CHGNet 0.3.0 (machine-learned potential) gives 2H-SiC (-1.5% (0001) biaxial strain) a frequency of the lowest Γ-point optical mode (negative values denote imaginary frequencies) of 177.7 1/cm.